bare Al(111), C atom (in C2H6Al; bonded to 3 H and Al; one of 2 alike) of the adsorbed product of the step AlHMe2 → AlMe2* + H*, coverage 0.91 per nm² by PBEsol ΔSCF on r2SCAN+rVV10 geometries (remark: its lab check passed, but had no case like this; the product may have lower forms) -> BE(C 1s) relative to the Fermi edge with single-line experimental calibration 283.43 eV
2×1-reconstructed (100) face of silicon with one hydrogen atom chemisorbed on every dimer atom, band of the symmetric Si-O stretch of O bonded to C and Si (mixed with the skeletal bend at CH bonded to two C; the lower in wavenumber of 2 such; one mode per cell) at the reacting site after the step Si-H* + SiPh(OMe)3 → Si-SiPh(OMe)2* + MeOH, 1.2 nm² cell by r2SCAN+rVV10 (remark: the product may have lower forms) -> average interatomic distance in the bonds that stretch 1.642 angstrom, longitudinal Cartesian force constant between the bonded atoms 24.1 eV/Å², contrib. of named motion to band 29 %
the transition state for diffusion of O into the ferromagnetic Ni(111) surface, the most weakly bound atom of an adsorbed layer of 4.2 O atoms/nm² (2 per cell), with the others left on the surface, between its most stable site up to 2.15 Å deep and that 2.15 to 4.3 Å deep by rev-vdW-DF2 -> maximal host-lattice displacement u_max produced jointly by all O atoms in the cell 0.28 angstrom, total strain energy of the substrate in the simulation cell, arising from all its O atoms 1.93 eV
fourth transition state in the aqueous cleavage of the Si-O bond of Si(OH)3-OB(OH)2 (a cluster model of borosilicate glass) by HF with H3PO4, 3 further explicit waters, etchant at 1 mol/L, its parts already together, associative path; at this point: Si-O breaks by B3LYP-D4/C-PCM -> Si–O distance to the leaving group 2.171 angstrom, unsigned wavenumber of the imaginary mode 86 1/cm
anatase TiO2(101), bare, reaction Zr(NMe2)4 → Zr(NMe2)3* + NMe2* (dissociative adsorption), 1.16 nm² cell by r2SCAN+rVV10 -> theoretical thin-slab band gap including surface states before the reaction 2.89 eV, theoretical E_LUMO − E_HOMO of the thin slab with the products on the surface (surface states counted) 1.22 eV
rutile SnO2 (space group P42/mnm), Ni incorporated on the Sn sublattice (Ni_Sn), charge +1, spin 1/2, about C2v symmetry, nucleus: Sn with 6 O at 2.05 to 2.11 Å, 4.13 Å from the atom with the most spin, mean of 4 alike by DD-PBE0 on HSE06 geometries -> spin density integrated over the atom's Voronoi cell 0.000 electrons
uncoated MgO(100) substrate, ordered monolayer of the thiol C18H38S (R-SH → RS* + H*, R = octadecyl, H* on a surface anion), 3.25 molecules per nm², 2 per cell by optB88-vdW on rev-vdW-DF2 geometries (remark: not checked against measurements; protons moved, so the layer isn't quite the equation's product) -> per-molecule reaction energy ΔEr (from the uncoated surface and gaseous reactant, ΔEr < 0 favorable) -2.64 eV
silicon interstitial in the subsurface region of Nb(110), 1.6 Si atoms/nm², most stable site 2.15 to 4.3 Å deep by rev-vdW-DF2 (remark: metastable, as a structure with a displaced host atom lies lower) -> lowest of the three Si normal-mode frequencies in a rigid host 358 1/cm, second lowest of the three Si normal-mode frequencies in a rigid host 373 1/cm, Si vibrational frequency (highest of three modes, frozen lattice) 500 1/cm
CH2CCH* → CH2* + CHC* on Hf/N-terminated HfN(100) by r2SCAN+rVV10//rev-vdW-DF2 (remark: the same calculation in rev-vdW-DF2 missed its lab check) -> Ea from the adsorbed reactant 1.14 eV
amorphous phase of In-Ga-Zn-O with 3:1:2 cation stoichiometry, In atom (bonded to 5 O; 3.40 Å from the defect) at interstitial H (charge -1; as a hydroxyl; nearest metals Ga at 2.3 Å, Zn at 2.6 Å, In at 2.7 Å, Ga at 2.8 Å and In at 2.8 Å) by HSE06 on r2SCAN geometries (remark: such values missed their lab check, which had only other elements; a learned potential made the glass; it may ionize in a larger cell; metals trap two of the electrons, and in HSE06 such forms are almost never as stable as charge +1) -> C_Q (e²qQ/h) of ¹¹⁵In 246 MHz
inward O diffusion at the tetragonal MoSi2(110) surface with Mo/Si termination, the most weakly bound atom of an adsorbed layer of 9.3 O atoms/nm² (5 per cell), with the others left on the surface, from its most stable site up to 2.15 Å deep to that 2.15 to 4.3 Å deep by RPBE on rescaled rev-vdW-DF2 geometries (remark: not checked against measurements; metastable, as a structure with a displaced host atom lies lower; the saddle leads to a state with a displaced host atom; not the effective barrier, as the route passes a lower minimum that would trap the atom) -> ETS − EIS without zero-point energy 2.54 eV
uncoated TiC(100) substrate, ordered monolayer of the carboxylic acid C13H26O2 (R-COOH → RCOO* + ½ H2, R = dodecyl), 5.36 molecules per nm², 1 per cell by optB88-vdW on rev-vdW-DF2 geometries (remark: not checked against measurements) -> per-molecule reaction energy ΔEr (from the uncoated surface and gaseous reactant, ΔEr < 0 favorable) -2.46 eV
amorphous In-Zn-O with In:Zn = 1:5, Zn atom (bonded to 5 O; 3.80 Å from the defect) at an O vacancy holding one H (charge -1; as H on metal; the missing O was bonded to 4 Zn; nearest metals Zn at 1.7 Å, Zn at 1.8 Å, Zn at 1.9 Å, Zn at 2.1 Å and Zn at 3.2 Å) by DFT-r2SCAN (remark: such values missed their lab check; a learned potential made the glass; it may ionize in a larger cell; metals trap two of the electrons, and in HSE06 such forms are almost never as stable as charge +1) -> nuclear quadrupole coupling constant C_Q of ⁶⁷Zn 20.4 MHz, asymmetry parameter η of the electric field gradient tensor 0.64
a single Ge adatom on bare InP(110) by transition-state theory on PBEsol with r2SCAN+rVV10's prefactor (remark: the same calculation in r2SCAN+rVV10 missed its lab check on barriers) -> rate constant k_hop(25 °C) per path, easiest direction 12000 s⁻¹, rate constant k_hop(100 °C) per path, easiest direction 570000 s⁻¹, rate constant k_hop(250 °C) per path, easiest direction 4.8e+07 s⁻¹, rate constant k_hop(400 °C) per path, easiest direction 5.6e+08 s⁻¹
zinc-blende GaP (space group F-43m), Ru on Ga's site, charge +1, no free-carrier scattering, 1e20 defects/cm³ by PBEsol (partly with r2SCAN force constants) + T-matrix and Boltzmann transport (remark: the same calculation in r2SCAN missed its lab check on dopants that give free carriers; from a small supercell, whose images affect the defect strongly) -> κ_lat at 300 K with the defects modeled as pure mass disorder 69.9 W/mK
uncovered (0001) face of ruthenium, band of the C-C stretch of CH3 bonded to C (mixed with the rock of CH3 bonded to C; the highest in wavenumber of 4 such; 2 modes per cell) at the reacting site after the step SiH3(NiPr2) → SiH3* + NiPr2*, 1.0 nm² cell by DFT-PBEsol (remark: not checked against measurements; the product may have lower forms) -> IIR per cell (E ⊥ surface) 2.2 km/mol
gaseous LaH(OMe)2, name: hydridodimethoxolanthanum by G0W0@ωB97X-D3(BJ)//ωB97X-D3(BJ) (remark: not checked against measurements) -> ionisation energy of occupied level 1, counted from the highest, degenerate levels grouped 8.3 eV, ionisation energy of occupied level 2, counted from the highest, degenerate levels grouped 9.9 eV, ionisation energy of occupied level 3, counted from the highest, degenerate levels grouped 10.1 eV, ionisation energy of occupied level 4, counted from the highest, degenerate levels grouped 13.7 eV, ionisation energy of occupied level 5, counted from the highest, degenerate levels grouped 14.2 eV, ionisation energy of occupied level 6, counted from the highest, degenerate levels grouped 14.9 eV
amorphous In-Ga-O with In:Ga = 1:5, Ga atom (neighbours O at 1.93, 1.94, 1.98 and 1.99 Å; H at 1.58 Å; nearest metal Ga at 2.85 Å; 1.58 Å from the defect) at interstitial H (charge -1; as H on metal; nearest metals Ga at 1.6 Å, Ga at 2.1 Å, In at 2.9 Å, Ga at 3.0 Å and Ga at 3.0 Å) by HSE06 ΔSCF on r2SCAN geometries (remark: not checked against measurements; a learned potential made the glass; usually not the lowest form at this charge; without the cell's charged background, about 0.2 eV higher per unit of positive charge) -> Ga 2p BE shift vs. mean Ga BE of the defect-free film -0.62 eV
amorphous SiO2 surface carrying 4.1 × 10¹⁴ OH/cm², band of the bend of OH bonded to Si (mixed with the Si-O stretch of OH bonded to Si; the lower in wavenumber of 2 such; 2 modes per cell) at the reacting site after the step O-H* + (O)2Hf(C5H5)(NMe2)* → (O)3Hf(C5H5)* + HNMe2 (earlier: HfCp(NMe2)3 binds at O-H and loses NMe2 as HNMe2, then the grafted group loses NMe2 as HNMe2 to another O-H), 1.5 nm² cell by DFT-PBEsol (remark: not checked against measurements; one small patch, and a learned potential made the glass; the product may have lower forms) -> IIR per cell (E ⊥ surface) 57 km/mol
InGaZnO4 (space group P2/m), Sn-vacancy pair (Sn_Ga–V_In), with its cations ordered, on the In site with 6 O neighbours at a mean 2.19 Å, net spin 1 μB at charge -1 and 0 μB at charge -2 by DD-r2SCAN (remark: the same atoms are lower as another defect; such values missed their lab check) -> Eem^vert (e⁻ capture, initial q = -1) 0.89 eV, vertical photoionization energy for electron emission from charge state -2 3.35 eV, vertical emission energy for radiative capture of a hole by the defect in charge state -2 0.73 eV, vertical excitation energy from the VBM to the defect level, initial charge state -1 3.20 eV
zircon (ZrSiO4), La-H pair (La_Zr–H_i), charge +1, spin 1/2, about C1 symmetry, nucleus: O with 1 Si at 1.68 Å, 1 Zr at 2.22 Å and 1 La at 2.58 Å, with the most spin by PBEsol on HSE06 geometries (remark: this charge is never the stable one) -> isotropic hyperfine interaction with the oxygen-17 nucleus -27.8 MHz, anisotropic part b of the ¹⁷O hyperfine interaction (A∥ = a_iso + 2b) -47.5 MHz, ¹⁷O CQ -4.20 MHz, spin density integrated over the atom's Voronoi cell 0.311 electrons
cyclopentadienyl (C5H5) on rhodium (100) by rev-vdW-DF2 (remark: this method missed its lab check) -> formation energy relative to CH4(g) and H2(g) 3.15 eV
an extra Ir atom in amorphous SiO2 of low density, charge 0, mean over cells' lowest sites by PBEsol on r2SCAN geometries (remark: not checked against measurements; the glass is a bond-switching model) -> E_sol vs. bulk Ir 4.97 eV, solution energy referenced to the isolated Ir atom -3.41 eV
ordered ZnSe0.25S0.75 (space group P-43m), Co at an interstitial site (Co_i), an ordered alloy by r2SCAN with HSE06 band edges (remark: a lower state may be missing; less sure for a partly filled d or f shell; the host's gap may be too narrow) -> transition level ε(2+/1+) measured from the VBM 0.62 eV, transition level ε(2+/1+) measured down from the CBM 2.41 eV, transition level ε(1+/0) measured from the VBM 2.71 eV, transition level ε(1+/0) measured down from the CBM 0.32 eV